DFT results

When a (100)-oriented surface of SnSi2Ge3 (No. 119) (8.1 Å film, hydrogen-capped) is calculated with PBE, the ionisation energy is 4.4 eV.